First-principles data

monoclinic C₇H₆N₄O₂ in No. 14 by r²SCAN+rVV10 → hole mass (along b) 2.5 m_e, hole mass (at 30° from [101]) 3.1 m_e, hole mass (at 25° from [10−1]) 6.1 m_e
triclinic KY₂CuBr₈ in No. 2 by r²SCAN+rVV10 → hole mass (at 20° from the normal to the ac plane) 4.4 m_e, hole mass (at 19° from a) 32 m_e
Ruddlesden–Popper Gd₂Ti₂O₅S₂ by r2SCAN → hole mass (in the ab plane) 0.54 m_e
hexagonal RbAgBrF in No. 187 by r²SCAN+rVV10 → hole mass (in the ab plane) 3.5 m_e, hole mass (along c) 0.63 m_e
orthorhombic U₂O₂Cl₄F in No. 65 by r²SCAN+U → hole mass (along b) 2.0 m_e, hole mass (along a) 3.8 m_e
orthorhombic Al₂O₃ in No. 33 by r2SCAN → hole mass (along c) 6.2 m_e, hole mass (along a) 10 m_e, hole mass (along b) 12 m_e
triclinic C₁₈H₁₀O₄ in No. 2 by r²SCAN+rVV10 → hole mass (at 6° from [111]) 0.39 m_e, hole mass (at 18° from [1−1−1]) 2.8 m_e, hole mass (at 13° from [01−1]) 44 m_e
SrPbSiS4 in P21/m by r²SCAN+rVV10 → hole mass (normal to the ab plane) 0.94 m_e, hole mass (along b) 1.7 m_e, hole mass (along a) 4.7 m_e
monoclinic Rb₃AgNp₂S₆ in No. 12 by r²SCAN+rVV10 → hole mass (at 7° from [10−1]) 3.7 m_e, hole mass (along b) 9.5 m_e, hole mass (along [101]) 36 m_e
monoclinic SrAs₂S₄ in No. 9 by r²SCAN+rVV10 → hole mass (at 10° from a) 0.50 m_e, hole mass (at 10° from the normal to the ab plane) 1.4 m_e, hole mass (along b) 19 m_e
orthorhombic BaB₂O₄ in No. 60 by r2SCAN → hole mass (along b) 1.6 m_e, hole mass (along a) 10 m_e, hole mass (along c) 23 m_e
RbRuHCl6 in P-1 by r²SCAN+rVV10 → hole mass (at 13° from b) 5.8 m_e, hole mass (at 18° from [11−1]) 13 m_e, hole mass (at 5° from [101]) 33 m_e
monoclinic K₂UCl₈ in No. 12 by r²SCAN+rVV10 → hole mass (along b) 16 m_e, hole mass (at 13° from a) 21 m_e, hole mass (at 13° from the normal to the ab plane) 26 m_e
C14H20CoSi2 in P21 by r²SCAN+rVV10 → hole mass (along c) 49 m_e
tetragonal LaAgCdF₆ in No. 102 by r2SCAN → hole mass (in the ab plane) 5.5 m_e
monoclinic SrFe(AsO₄)₂ in No. 12 by r²SCAN+U → hole mass (at 11° from [10−1]) 1.9 m_e, hole mass (along b) 4.2 m_e, hole mass (at 8° from [101]) 35 m_e
triclinic C₁₁H₁₁NO₃ in No. 2 by r²SCAN+rVV10 → hole mass (at 4° from c) 4.8 m_e, hole mass (at 15° from [1−10]) 47 m_e
monoclinic AgCu₂F₆ in No. 14 by r2SCAN → hole mass (at 9° from c) 6.9 m_e, hole mass (along b) 8.2 m_e, hole mass (at 9° from the normal to the bc plane) 9.6 m_e
triclinic CuMoF₆ in No. 2 by r²SCAN+U → hole mass (at 20° from the normal to the ac plane) 4.5 m_e, hole mass (at 30° from b) 8.8 m_e, hole mass (at 36° from c) 11 m_e
monoclinic CsScP₂Se₄S₃ in No. 5 by r²SCAN+rVV10 → hole mass (at 2° from [101]) 1.2 m_e, hole mass (along b) 2.0 m_e, hole mass (at 14° from [10−1]) 5.2 m_e
orthorhombic TiOF₂ in No. 20 by r²SCAN+rVV10 → hole mass (along c) 4.0 m_e, hole mass (along a) 17 m_e, hole mass (along b) 21 m_e
monoclinic MgVF₆ in No. 5 by r²SCAN+U → hole mass (at 10° from [101]) 5.7 m_e, hole mass (at 7° from [10−1]) 8.2 m_e
tetragonal InAlSb₂ in No. 115 by r²SCAN+rVV10 → hole mass (in the ab plane) 0.28 m_e, hole mass (along c) 0.37 m_e
tetragonal Ca₂InO₃F in No. 129 by r2SCAN → hole mass (in the ab plane) 0.57 m_e